compound, space group, case, method, result
Y3Bi2S, No. 164, -, PBEsol, electronic density of states near the Fermi level (within about 0.4 eV) 0.336 states/eV per atom
Cu10Zn8InSn, No. 139, -, LDA, electronic density of states near the Fermi level (within about 0.4 eV) 0.226 states/eV per atom
Sr3Ta2TiO9, No. 164, "neutral Sr vacancy defect (site 2 of 2), 30-atom cell", HSEsol, electronic density of states near the Fermi level (within about 0.4 eV) 0.184 states/eV per atom
ZnHgAs4, F222, -, r2SCAN+D3(BJ), electronic density of states near the Fermi level (within about 0.4 eV) 0.099 states/eV per atom
Sc3CoZn2, No. 123, "neutral Sc vacancy defect (next to 4 Co, 6 Sc and 4 Zn), 24-atom cell", r²SCAN, electronic density of states near the Fermi level (within about 0.4 eV) 0.660 states/eV per atom; near-E_F spin polarization 6.05 %; maximum local spin moment 1.284 Bohr magnetons
Hf6RhSn2, No. 189, "Nb on the Hf site (13-fold site), 1 in 18", rev-vdW-DF2, electronic density of states near the Fermi level (within about 0.4 eV) 0.814 states/eV per atom
Ba3Hf2InO9, No. 164, -, rev-vdW-DF2, electronic density of states near the Fermi level (within about 0.4 eV) 0.688 states/eV per atom
Ba4As, I4/m, "neutral As vacancy, 25-atom cell", PBEsol, electronic density of states near the Fermi level (within about 0.4 eV) 1.228 states/eV per atom
Y2GaSn2, No. 12, -, r²SCAN, electronic density of states near the Fermi level (within about 0.4 eV) 0.480 states/eV per atom; VRH shear modulus G 32.73 GPa; VRH-averaged elastic modulus E 84.48 GPa; ν (Hill average) 0.290; longitudinal sound velocity v_l (polycrystalline) 4.192 km/s; transverse elastic wave velocity in the polycrystal 2.278 km/s
Ca6NbO8, No. 139, "neutral C interstitial, 30-atom cell", r²SCAN, electronic density of states near the Fermi level (within about 0.4 eV) 0.002 states/eV per atom
TiMnFePt, No. 216, "neutral Fe vacancy defect, 32-atom cell", PBEsol, electronic density of states near the Fermi level (within about 0.4 eV) 0.651 states/eV per atom; near-E_F spin polarization 23.87 %; net μ_spin per cell 37.63 Bohr magnetons; maximum local spin moment 3.396 Bohr magnetons
SnPtS2Te2, No. 44, "Bi on the Te site (next to 2 Pt and 1 Sn), 1 in 8", HSE06, electronic density of states near the Fermi level (within about 0.4 eV) 0.162 states/eV per atom